Simulation summary

| Crystal | Symmetry | System | Functional | Remark | Result | experimental value |
|---|---|---|---|---|---|---|
| α-Co | - | (0001) biaxial strain, ε = -1.5% | SevenNet-l3i5 (machine-learned potential) | - | lowest ω_opt(Γ) (< 0 if imaginary) 127.8 1/cm | - |
| FeZr2 | I4/mcm | under uniaxial strain of +1% in the [100] direction | r2SCAN | - | lowest ω_opt(Γ) (< 0 if imaginary) 77.79 1/cm | - |
| SiCO4 | Cmmm | - | SevenNet-l3i5+D3(BJ) (machine-learned potential) | doubtful: it relaxed to a cell whose proportions differ from the given one's by over 8% | lowest ω_opt(Γ) (< 0 if imaginary) -176.2 1/cm | - |
| antiperovskite SnCa3O | - | (001) biaxial strain, ε = -0.75% | MACE-MPA-0+D3(BJ) (machine-learned potential) | - | lowest ω_opt(Γ) (< 0 if imaginary) 119.2 1/cm | - |
| CeSrO3 | P3m1 | (0001)-plane biaxial strain: +2.4%, cell clamped out of plane | PBE | - | lowest ω_opt(Γ) (< 0 if imaginary) 97.88 1/cm; mean electronic dielectric constant ε_∞ 5.815; orientationally averaged refractive index in the long-wavelength limit 2.411 | - |
| Y2ScAlN4 | P4mm | - | PBEsol | - | lowest ω_opt(Γ) (< 0 if imaginary) -255.4 1/cm | - |
| LiZnP | F-43m | +2% biaxial strain in the (001) plane, other dimensions held | PBE | - | lowest ω_opt(Γ) (< 0 if imaginary) 208.5 1/cm | - |
| Cd2InP | Cmcm | - | PBE | - | lowest ω_opt(Γ) (< 0 if imaginary) 19.87 1/cm | - |
| GaCu3 | Pm-3m | lattice parameters set to Ni3Ga values | LDA | - | lowest ω_opt(Γ) (< 0 if imaginary) 195.8 1/cm | - |
| Sb2SSeTe | - | atomically thin sheet, +3% in-plane biaxial strain | PBE+D3(BJ) | - | lowest ω_opt(Γ) (< 0 if imaginary) 42.68 1/cm | - |
| Ag2Ga2SSe3 | P3m1 | - | PBE+D3(BJ) | - | lowest ω_opt(Γ) (< 0 if imaginary) -41.34 1/cm | - |
| Zr3N4 | I-43d | - | PBEsol | - | lowest ω_opt(Γ) (< 0 if imaginary) 59.60 1/cm; mean electronic dielectric constant ε_∞ 7.373; orientationally averaged refractive index in the long-wavelength limit 2.715; birefringence (n_e − n_o) 0.000 | Zr3N4 (phase not stated): refractive index = 3.2 |
| Zn2Mg2SeTe3 | Pmm2 | [001], [010] shear strain component = +1.8% | PET-MAD-S 1.6 (machine-learned potential) | - | lowest ω_opt(Γ) (< 0 if imaginary) 49.23 1/cm | - |
| TiCaO3 | P4mm | lattice parameters set to SrTiO3 values | r2SCAN | - | lowest ω_opt(Γ) (< 0 if imaginary) 57.91 1/cm; mean electronic dielectric constant ε_∞ 5.136; orientationally averaged refractive index in the long-wavelength limit 2.266; birefringence (n_e − n_o) -0.074 | unstrained TiCaO3 (Pnma): electronic permittivity = 6 (square of refractive index); unstrained TiCaO3 (perovskite, Pnma): size of the birefringence = 0.017 (at 589 nm); unstrained TiCaO3 (perovskite, optically isometric): refractive index = 2.38 (at 589 nm, stabilised by a few per cent calcium aluminate in solid solution) |
| rock-salt ScN | Fm-3m | (001) biaxial strain, ε = -3% | BLYP | - | lowest ω_opt(Γ) (< 0 if imaginary) 156.9 1/cm | - |
| YLuSi2O7 | C2 | - | PBEsol | - | lowest ω_opt(Γ) (< 0 if imaginary) 99.64 1/cm | - |
| SbTaC2 | P3m1 | - | PET-MAD-S 1.6 (machine-learned potential) | - | lowest ω_opt(Γ) (< 0 if imaginary) 35.95 1/cm | - |
| MoSSe | P-6m2 | under uniaxial strain of -1.6% in the [1-100] direction | PBE+D3(BJ) | - | lowest ω_opt(Γ) (< 0 if imaginary) 33.04 1/cm | - |
| GaNbP | P-62m | - | MACE-MPA-0 (machine-learned potential) | - | lowest ω_opt(Γ) (< 0 if imaginary) 91.35 1/cm | - |
| Sn2PdAgNi4 | R3m | - | PET-OMat-S (machine-learned potential) | - | lowest ω_opt(Γ) (< 0 if imaginary) 28.58 1/cm | - |
| CuAu-type InCuSe2 | - | under uniaxial strain of +3% in the [001] direction | optB88-vdW | - | lowest ω_opt(Γ) (< 0 if imaginary) 48.60 1/cm | - |
| Sn2NCl | P-4m2 | - | PBEsol | - | lowest ω_opt(Γ) (< 0 if imaginary) -47.20 1/cm | - |
| rutile NiF2 | - | (001) biaxial strain, ε = +1.6% | PBEsol+U | - | lowest ω_opt(Γ) (< 0 if imaginary) 60.43 1/cm | - |
| AlTlSiO4 | P63 | - | SevenNet-l3i5 (machine-learned potential) | - | lowest ω_opt(Γ) (< 0 if imaginary) 32.82 1/cm | - |